{"formula": "orthorhombic Ga2Zr", "sg": "Cmmm, No. 65", "xc": "DFT-PBEsol", "ρ(300 K) for 8 nm × 8 nm wire [μΩ-cm]": 29.6}
{"formula": "tetragonal Ni4YP2", "sg": "P42/mnm, No. 136", "xc": "DFT-r2SCAN", "calculated density [g/cm^3]": 7.19, "cohesive energy per atom [eV atom⁻¹]": 5.07, "DOS at the Fermi level [per eV per atom]": 0.72}
{"formula": "Zn2GaSbO6", "sg": "R3", "xc": "DFT-r2SCAN", "electronic part of the relative permittivity at the r²SCAN level": 4.26}
{"formula": "L12 Pd3Y", "xc": "DFT-r2SCAN", "spin polarization P of the electric current (P < 0 for minority spin) [%]": 0.0, "ħω_p (minimum over directions) [eV]": 4.70, "plasma frequency maximized over polarization directions [eV]": 4.70, "ρλ product [10⁻¹⁶ Ω m²]": 16.6, "ρ_0λ along the optimal transport axis [10⁻¹⁶ Ω m²]": 16.6, "highest ρλ among the transport axes [10⁻¹⁶ Ω m²]": 16.6}
{"formula": "trigonal ULi2F6", "sg": "P31m, No. 157", "xc": "r2SCAN+U", "formation energy from the elements [eV atom⁻¹]": -3.61}
{"formula": "B1 ZnO", "expt.": "ZnO (zincite, P63mc): formation enthalpy -348.28 kJ/mol (298 K)", "xc": "DFT-r2SCAN", "formation energy from the elements [eV atom⁻¹]": -1.53}
{"formula": "RaPH", "sg": "P4/nmm", "xc": "DFT-r2SCAN", "total magnetic moment per atom [μB per atom]": 0.00}
{"formula": "clinocervantite (SbO2)", "xc": "r2SCAN+rVV10", "total magnetic moment per atom [μB per atom]": 0.00}